* 4H-silicon carbide, (C_i + Sc_Si) complex, 4H polytype, charge -1, on the Si site with 4 C at 1.88 to 1.89 Å and the C site with 4 Si at 1.89 Å, atom: C with 3 Si at 1.80 to 1.81 Å and 1 Sc at 2.14 Å, 2.1 Å from the defect: r2SCAN meta-GGA ground-state Bader charge of C -2.68 e, defect-induced change in the Bader charge on carbon 0.05 e
* hydroxylated monoclinic HfO2(-111), with 2.3 terminal OH and 2.3 bridging OH per nm², C atom (bonded to 3 H and Si; one of 3 alike) of intact adsorbed SiMe3F, coverage 0.76 per nm²: r2SCAN on r2SCAN+rVV10 geometries (remark: at best metastable, as a reacted form is lower) Bader charge on C in the ground state -0.81 e, Bader charge of C with the core hole (hole charge included) -1.41 e, screening electrons gained by the adsorbate with the core hole (Bader count, which overstates charge transfer) 0.06, range (max − min) of C 1s shifts over like atoms in the initial-state approximation 0.20 eV
* clean Cu(111), C atom (in a molecule with no bond to the surface; bonded to H and 2 C; one of 2 alike) of intact adsorbed pyrrole, coverage 1.14 per nm²: r2SCAN on r2SCAN+rVV10 geometries Bader charge on C in the ground state 0.01 e, range (max − min) of C 1s shifts over like atoms in the initial-state approximation 0.06 eV